With r2SCAN+rVV10, we obtain for a TiSi2(111) (Fddd)/Ni3Sn4(20-1) junction, coincidence cell 3 a work of separation of 2.35 J/m², a shortest distance across of 2.21 Å and a contact potential of 0.164 eV.
With r2SCAN+rVV10 with HSE06 band edges, we obtain for LuPd(110) deposited on AlP(110) (remark: this method failed a lab check: a barrier's change between two metals on one substrate) an electron barrier of 0.551 eV and a hole barrier of 1.71 eV.
Calculations on Cmcm CaAg(010) on R-3c RhF3(01-12) with r2SCAN+rVV10 with HSE06 band edges (remark: this method failed a lab check: a barrier's change between two metals on one substrate) yield an electron barrier of 1.51 eV and a hole barrier of 1.69 eV.
Calculations on a BiTeCl/WSeTe van der Waals heterostructure with HSE06 with r2SCAN's spin-orbit shift (remark: unreliable, as it has next to no gap) yield a calculated lower sheet's gap of 1.49 eV and a calculated upper sheet's gap of 1.54 eV.